Computed values

Within r2SCAN+D3(BJ)-ATM, the (010) surface plane of RuAgO₄ (space group P1̄, #2) (4.8-Å-thick slab) is found to have a density of states within about 0.2 eV of the Fermi level of 0.214 states/eV per atom. SrMg₂InSn (space group I4mm, #107) was studied in DFT (PBEsol), where its density of states within about 0.2 eV of the Fermi level equals 0.258 states/eV per atom, its shear modulus (Hill average) equals 27.78 GPa, its Young's modulus (Hill average) equals 67.92 GPa, its elastic constant C11 equals 70.58 GPa, its elastic constant C12 equals 23.94 GPa and its elastic constant C13 equals 22.90 GPa. The (101̄0) surface plane of CaCdPb (space group P6̄2m, #189) (6.7-Å-thick slab) was studied in DFT-LDA (remark: doubtful), where its density of states within about 0.2 eV of the Fermi level equals 0.645 states/eV per atom. Within r2SCAN+SOC, the (100) surface plane of Ta₆WMo (space group I4/mmm, #139) (6.9-Å-thick slab) is found to have a density of states within about 0.2 eV of the Fermi level of 1.189 states/eV per atom. The (100) surface plane of Nb₈Ir (space group I4/mmm, #139) (4.8-Å-thick slab) was studied in r2SCAN meta-GGA, where its density of states within about 0.2 eV of the Fermi level equals 1.010 states/eV per atom. Sc₂FeAl₄Ge₂ (space group I4/mmm, #139) was studied in DFT-LDA, where its density of states within about 0.2 eV of the Fermi level equals 0.449 states/eV per atom. Within BEEF-vdW, SrCu₄Ga₄ (space group I4/m, #87) is found to have a density of states within about 0.2 eV of the Fermi level of 0.216 states/eV per atom. CaZn₂Bi₂ (space group P3̄m1, #164) was studied in r2SCAN+SOC, where its density of states within about 0.2 eV of the Fermi level equals 0.076 states/eV per atom.